We ran r²SCAN+rVV10 on the (10-1) surface of Sn6Te5 in C2/m (remark: perhaps lowered by a distortion) and found that its surface energy is 0.28 J/m2.
We ran r²SCAN+rVV10 on the (100) surface of Pb3O2Se in Cmcm and found that its surface energy is 0.29 J/m2.
When the (111) surface of cesium hexafluorogermanate (Cs2GeF6) in Fm-3m is calculated with r²SCAN, the surface energy is 0.12 J/m2.
We ran r²SCAN on the (10-12) surface of Zr5Pb3 in P63/mcm and found that its surface energy is 1.37 J/m2.
We ran r²SCAN on the (100) surface of In3O4 in Fd-3m and found that its surface energy is 0.52 J/m2.
We ran r²SCAN+rVV10 on the (010) surface of Ba2MgAs2 in Ibam and found that its surface energy is 0.52 J/m2.
We ran r²SCAN+rVV10 on the (100) surface of Bi3SbS6 in P21/m and found that its surface energy is 0.29 J/m2.
When the (010) surface of scandium digermanide (ScGe2) in Cmcm is calculated with r²SCAN, the surface energy is 1.10 J/m2.
When the (101) surface of Ca2Pd2Sn in C2/c is calculated with r²SCAN, the surface energy is 0.83 J/m2.
We ran r²SCAN on the (001) surface of Y5BeS4 in I4/m and found that its surface energy is 0.81 J/m2.
We ran r²SCAN on the (10-17) surface of Ti5Sn2 in R-3m and found that its surface energy is 1.53 J/m2.
When the (02-21) surface of PZT 50/50 (Pb2ZrTiO6) in R3 is calculated with r²SCAN, the surface energy is 0.94 J/m2.
We ran r²SCAN on the (321) surface of Co in Im-3m and found that its surface energy is 2.72 J/m2. When Co (phase not stated) is measured, the mean surface energy is 1.95 J/m² (at melting point).
We ran r²SCAN on the (2-1-16) surface of Y8TiN6 in R-3 and found that its surface energy is 1.01 J/m2.
When the (110) surface of zinc fluoride (ZnF2) in Pbcn is calculated with r²SCAN, the surface energy is 0.62 J/m2.
When the (100) surface of BiMnInO5 in Pbam is calculated with r²SCAN+U, the surface energy is 0.97 J/m2.